Computed values

- Co4Pd3Mn2 (C2/m): HSE06 calculated band gap 0.00 eV
- yttrium copper arsenide (YCu4As2) (P4_2/mnm), (100) surface, 3.7 Å slab: rMS-RPBEl calculated band gap 0.00 eV
- Ti4IrCu intermetallic, film, in (110) orientation,, approximately 8 Å thick: HISS calculated band gap 0.00 eV
- Bi3PS3 (010) (P2_1/m), 10.2 Å slab: PBEsol calculated band gap 0.22 eV
- Mg3Ru (I4/mmm), (100) surface, 4.1 Å film: HSE06 calculated band gap 0.00 eV
- gold indium antimonide (Au4InSb3) (Cmmm): WC calculated band gap 0.00 eV
- strontium palladium arsenide (SrPdAs) (P6_3/mmc), (11-20) surface, 4.2 Å slab: r2SCAN calculated band gap 0.00 eV
- Mn4PdNi5 (Pmmm): HSE06 (remark: doubtful: it relaxed to a cell whose proportions differ from the given one's by over 8%) calculated band gap 0.00 eV
- Pb2CdSeTe2 (C2/m): HSE06 calculated band gap 0.66 eV
- ZrS2Br2 (C2/m), sheet, 2 layers: HISS calculated band gap 2.86 eV
- MgZr2Ti intermetallic (P4/mmm): HISS calculated band gap 0.00 eV
- InBP2 (11-20) (R3m), 7.3 Å slab: r2SCAN calculated band gap 1.07 eV
- Ga2Al2P3As (11-20) (P3m1), 5.8 Å slab: HISS+SOC calculated band gap 2.05 eV
- Sc3Hf4Zr4 intermetallic (Immm): TASK calculated band gap 0.00 eV
- InSb2Se (R3m): rVV10 calculated band gap 0.00 eV
- Li2SiS3 (Cmc2_1): r2SCAN calculated band gap 3.46 eV